Crystal  Space group  Case  Functional  Remark  Result
YAuGe  #186  after r2SCAN structural relaxation  r²SCAN + Boltzmann transport with a constant mean free path  this method missed its lab check; the mean Hall coefficient's sign depends on the scattering that is assumed; the bands' parts of the mean Hall coefficient nearly cancel, so unequal scattering could change even its sign; so anisotropic that a polycrystal's value can lie far from the mean  initial slope dρ_H/dB of the ordinary Hall resistivity for B ∥ a at 295 K (negative if electron-like) -52.0 ×10⁻¹⁰ m³/C; ordinary Hall coefficient R_0 in the low-field limit (T = 295 K, H ∥ c, negative for electrons) -6.07 ×10⁻¹⁰ m³/C; ordinary Hall effect (OHE) coefficient averaged over orientations at 295 K (weak field, negative for electrons) -36.7 ×10⁻¹⁰ m³/C
alpha-Ga2O3  R-3c  Ta on Ga's site  HSE06 hybrid DFT  this charge state isn't settled  nearest-neighbour Ta–O distance, charge state +2 1.90 Å; magnitude of the Ta displacement from its lattice site for defect charge +2 0.03 Å
tetragonal PbTiO3  P4mm  Cr on Pb's site, in the growth that favours it most, with chemical potentials relative to the elements of -2.1 eV for Cr and 0 eV for Pb  r²SCAN with HSE06 band edges  not checked against measurements  ΔE_f(q = +4) with the Fermi energy at the VBM -1.22 eV; ΔE_f(q = +3) with the Fermi energy at the VBM -1.79 eV; ΔE_f(q = +2) with the Fermi energy at the VBM -0.33 eV; ΔE_f(q = +1) with the Fermi energy at the VBM 0.19 eV; ΔE_f(q = 0) with the Fermi energy at the VBM 1.74 eV; defect formation energy with E_F halfway between the VBM and CBM 1.72 eV
InGaZnO4 in the amorphous state  -  Zn atom (bonded to 4 O; 3.72 Å from the defect) at interstitial H (charge -1; as H on metal; nearest metals Zn at 1.7 Å, Zn at 1.7 Å, Zn at 2.6 Å, Zn at 2.8 Å and Zn at 3.3 Å)  LAK on r²SCAN geometries  such values missed their lab check; a learned potential made the glass; usually not the lowest form at this charge; includes a lasting rearrangement of the glass  ⁶⁷Zn NMR quadrupolar coupling parameter C_Q 34.0 MHz
Ta(NtBu)(NEt2)3 adsorbed on amorphous HfO2 with 6.7 OH per nm²  -  coverage 0.42 per nm², reacted: TaC16H40N4 (with H from the surface, on O)  HSE06-D3//r²SCAN+rVV10  not checked against measurements; one small patch, and a learned potential made the glass; other products may be lower  adsorption energy of the reacted state relative to the gas-phase molecule (negative if exothermic) -2.03 eV
Hf0.5Zr0.5O2:Mg (Pca2₁, 3.12% cation-site substitution, 1.56% of O sites vacant for charge balance)  -  (111) film with ε_xx = ε_yy = +3% in the film plane, one quasirandom Zr16Hf15MgO63 supercell, monodomain, index 1 for the long axis, index 3 for the polarization direction relative to fluorite  r²SCAN+rVV10  -  electronic (clamped-ion) part of the piezoelectric coefficient e33 0.56 C m⁻²; internal-strain contribution to the piezoelectric constant e33 -1.89 C m⁻²; C33 (clamped-ion) 414 GPa
hydrolytic Si–O bond scission by H3O⁺ in aqueous acid for silicon oxynitride modeled as the SiF3-OSi(NH2)3 cluster  -  3 added explicit waters, c(etchant) = 1 mol/L, along the associative path  r²SCAN-D4/SMD//B3LYP-D4  this method missed its lab check  Gibbs energy ΔG of the post-reactive complex relative to the reactants at infinite separation (25 °C) -31.4 kJ/mol
c-boron monoarsenide  -  P_B, neutral point defects, number density 1·10²⁰ cm⁻³  HSE06 (partly with r²SCAN force constants) + T-matrix and Boltzmann transport  the same calculation in r2SCAN missed its lab check; rough, as its electronic state depends on the k-points; the force constants are rough  lattice thermal conductivity at room temperature with a boundary scattering length of 20 nm 17.4 W m⁻¹ K⁻¹; lattice thermal conductivity at room temperature with a boundary scattering length of 100 nm 39.9 W m⁻¹ K⁻¹; lattice thermal conductivity at room temperature with a boundary scattering length of 1000 nm 62.7 W m⁻¹ K⁻¹